DFT results

Formula & Space group & System & Method & Remark & Surface energy [J/m²] \\
\hline
Cs2PbCl2At2 & I4/mmm, tetragonal & (100) facet, thickness t = 14.1 Å & r2SCAN & - & 0.15 \\
Zr4TiIn3 & I4/mmm, tetragonal & (100) facet, thickness t = 10.8 Å & LDA (VWN) & doubtful: it includes the strain energy of another functional's geometry & 1.65 \\